| Crystal | Symmetry | Case | Method | Result |
|---|---|---|---|---|
| LiMg2Ag | Fm-3m | (110) surface, 9.4 Å film | PBE | work function φ 3.87 eV |
| ScInN2 | P4/mmm | - | PET-OMat-S (machine-learned potential) | volume per atom 12.3 Å^3/atom |